DFT results

Formula & Space group & Case & Method & Remark & Result \\
\hline
Mg$_3$Y$_3$Au$_2$Cu & P$\bar{6}$2m & - & PET-OMat-S (machine-learned potential) & - & C$_{44}$ 34.67 GPa; Hill-averaged Poisson ratio 0.339; longitudinal sound velocity v$_l$ (polycrystalline) 3.765 km/s; transverse elastic wave velocity in the polycrystal 1.858 km/s; Debye temperature from elastic constants 220.2 K \\
CrVNbN3 & I4mm & - & SevenNet-0 (machine-learned potential) & doubtful: it relaxed to a cell whose proportions differ from the given one's by over 8% & C$_{44}$ 36.60 GPa; Hill-averaged Poisson ratio 0.382; longitudinal sound velocity v$_l$ (polycrystalline) 7.347 km/s; transverse elastic wave velocity in the polycrystal 3.209 km/s; Debye temperature from elastic constants 504.9 K \\
MgMnFe$_2$N & P4/mmm & - & MACE-MPA-0 (machine-learned potential) & - & C$_{44}$ 60.07 GPa; Hill-averaged Poisson ratio 0.265; longitudinal sound velocity v$_l$ (polycrystalline) 6.246 km/s; transverse elastic wave velocity in the polycrystal 3.533 km/s; Debye temperature from elastic constants 518.2 K \\
Ti$_3$CrTe$_6$ & R$\bar{3}$ & - & PET-OMat-S (machine-learned potential) & - & C$_{44}$ 46.12 GPa; Hill-averaged Poisson ratio 0.131; longitudinal sound velocity v$_l$ (polycrystalline) 3.542 km/s; transverse elastic wave velocity in the polycrystal 2.309 km/s; Debye temperature from elastic constants 258.3 K \\
Ti$_2$Pt$_2$In & P4/mbm & - & PET-OMat-S (machine-learned potential) & - & C$_{44}$ 66.03 GPa; Hill-averaged Poisson ratio 0.336; longitudinal sound velocity v$_l$ (polycrystalline) 4.412 km/s; transverse elastic wave velocity in the polycrystal 2.194 km/s; Debye temperature from elastic constants 283.1 K \\
Mn$_3$Ag$_2$ & I4/mmm & - & PET-OMat-S (machine-learned potential) & - & C$_{44}$ 48.10 GPa; Hill-averaged Poisson ratio 0.343; longitudinal sound velocity v$_l$ (polycrystalline) 4.281 km/s; transverse elastic wave velocity in the polycrystal 2.095 km/s; Debye temperature from elastic constants 285.5 K \\
AgNa$_2$Cl$_3$ & P$\bar{3}$m1 & - & PET-OMAD-S (machine-learned potential) & - & C$_{44}$ 15.19 GPa; Hill-averaged Poisson ratio 0.314; longitudinal sound velocity v$_l$ (polycrystalline) 3.737 km/s; transverse elastic wave velocity in the polycrystal 1.946 km/s; Debye temperature from elastic constants 233.5 K \\
NaScO$_2$ & P6$_3$/mmc & - & PET-OMAD-S (machine-learned potential) & - & C$_{44}$ 32.97 GPa; Hill-averaged Poisson ratio 0.243; longitudinal sound velocity v$_l$ (polycrystalline) 7.307 km/s; transverse elastic wave velocity in the polycrystal 4.256 km/s; Debye temperature from elastic constants 618.9 K \\
CoPt$_3$ & I4/mmm & - & EAM (force field) & - & C$_{44}$ 103.7 GPa; Hill-averaged Poisson ratio 0.373; longitudinal sound velocity v$_l$ (polycrystalline) 4.518 km/s; transverse elastic wave velocity in the polycrystal 2.033 km/s; Debye temperature from elastic constants 283.6 K \\
ZrIrAl & P$\bar{6}$2m & - & SevenNet-l3i5 (machine-learned potential) & - & C$_{44}$ 25.03 GPa; Hill-averaged Poisson ratio 0.441; longitudinal sound velocity v$_l$ (polycrystalline) 4.157 km/s; transverse elastic wave velocity in the polycrystal 1.353 km/s; Debye temperature from elastic constants 176.2 K \\
Nb$_2$Ti$_3$N$_5$ & P$\bar{6}$m2 & - & PET-OMat-S (machine-learned potential) & - & C$_{44}$ 141.1 GPa; Hill-averaged Poisson ratio 0.232; longitudinal sound velocity v$_l$ (polycrystalline) 8.973 km/s; transverse elastic wave velocity in the polycrystal 5.303 km/s; Debye temperature from elastic constants 802.0 K \\
CdSiF6 & R-3 & - & PET-MAD-S 1.6 (machine-learned potential) & - & C$_{44}$ 37.22 GPa; Hill-averaged Poisson ratio 0.191; longitudinal sound velocity v$_l$ (polycrystalline) 3.604 km/s; transverse elastic wave velocity in the polycrystal 2.228 km/s; Debye temperature from elastic constants 317.0 K \\
K$_5$PtCuO$_2$ & P4/mmm & on the lattice of K5PtAuO2 & DFT (r2SCAN) & - & C$_{44}$ 8.54 GPa; Hill-averaged Poisson ratio 0.277; longitudinal sound velocity v$_l$ (polycrystalline) 3.703 km/s; transverse elastic wave velocity in the polycrystal 2.057 km/s; Debye temperature from elastic constants 223.7 K \\
YAgCuIn & F$\bar{4}$3m & - & vdW-DF3-opt1 & - & C$_{44}$ 41.55 GPa; Hill-averaged Poisson ratio 0.350; longitudinal sound velocity v$_l$ (polycrystalline) 4.054 km/s; transverse elastic wave velocity in the polycrystal 1.945 km/s; Debye temperature from elastic constants 243.6 K \\
SnGe14Si & P3m1 & - & PET-OMat-S (machine-learned potential) & - & C$_{44}$ 34.66 GPa; Hill-averaged Poisson ratio 0.206; calculated Vickers hardness (empirical relation) 5.976 GPa; longitudinal sound velocity v$_l$ (polycrystalline) 4.653 km/s; transverse elastic wave velocity in the polycrystal 2.830 km/s; Debye temperature from elastic constants 320.7 K \\
Fe$_2$Co$_3$Ga & P$\bar{3}$m1 & - & MACE-MPA-0 (machine-learned potential) & - & C$_{44}$ 87.87 GPa; Hill-averaged Poisson ratio 0.290; longitudinal sound velocity v$_l$ (polycrystalline) 6.361 km/s; transverse elastic wave velocity in the polycrystal 3.458 km/s; Debye temperature from elastic constants 504.9 K \\
In$_4$Ga$_2$Sb$_3$As$_3$ & P$\bar{4}$m2 & - & DFT (PBEsol) & - & C$_{44}$ 32.22 GPa; Hill-averaged Poisson ratio 0.290; calculated Vickers hardness (empirical relation) 3.782 GPa; longitudinal sound velocity v$_l$ (polycrystalline) 3.887 km/s; transverse elastic wave velocity in the polycrystal 2.115 km/s; Debye temperature from elastic constants 227.7 K \\
Cd$_5$HgSe$_4$Te$_2$ & P3m1 & - & SOGGA & - & C$_{44}$ 11.76 GPa; Hill-averaged Poisson ratio 0.373; longitudinal sound velocity v$_l$ (polycrystalline) 3.291 km/s; transverse elastic wave velocity in the polycrystal 1.480 km/s; Debye temperature from elastic constants 160.0 K \\
GaBAs$_2$ & R3m & - & DFT (PBEsol) & - & C$_{44}$ 54.04 GPa; Hill-averaged Poisson ratio 0.226; calculated Vickers hardness (empirical relation) 9.341 GPa; longitudinal sound velocity v$_l$ (polycrystalline) 5.733 km/s; transverse elastic wave velocity in the polycrystal 3.409 km/s; Debye temperature from elastic constants 429.1 K \\
Ti$_5$Ru$_4$Al & P4/mmm & - & MACE-MPA-0 (machine-learned potential) & - & C$_{44}$ 79.05 GPa; Hill-averaged Poisson ratio 0.316; longitudinal sound velocity v$_l$ (polycrystalline) 6.181 km/s; transverse elastic wave velocity in the polycrystal 3.205 km/s; Debye temperature from elastic constants 434.4 K \\
In$_4$Al$_3$P$_6$Sb & R3m & - & PET-OMat-S (machine-learned potential) & - & C$_{44}$ 29.08 GPa; Hill-averaged Poisson ratio 0.274; calculated Vickers hardness (empirical relation) 4.936 GPa; longitudinal sound velocity v$_l$ (polycrystalline) 5.136 km/s; transverse elastic wave velocity in the polycrystal 2.864 km/s; Debye temperature from elastic constants 323.7 K \\
LuBiO$_4$ & I4$_1$/amd & - & hybrid DFT (HSE06) & doubtful: the cell is unstable against strain in DFT & C$_{44}$ 52.80 GPa; Hill-averaged Poisson ratio 0.383; longitudinal sound velocity v$_l$ (polycrystalline) 4.542 km/s; transverse elastic wave velocity in the polycrystal 1.981 km/s; Debye temperature from elastic constants 269.7 K \\
HfAgZn2 & Fm-3m & on the lattice of LaAgZn2 & HSE12 & - & C$_{44}$ 21.10 GPa; Hill-averaged Poisson ratio 0.292; longitudinal sound velocity v$_l$ (polycrystalline) 2.254 km/s; transverse elastic wave velocity in the polycrystal 1.222 km/s; Debye temperature from elastic constants 146.8 K \\
IrCu$_7$ & P4/mmm & - & PET-OMat-S (machine-learned potential) & - & C$_{44}$ 89.88 GPa; Hill-averaged Poisson ratio 0.355; longitudinal sound velocity v$_l$ (polycrystalline) 4.611 km/s; transverse elastic wave velocity in the polycrystal 2.188 km/s; Debye temperature from elastic constants 318.1 K \\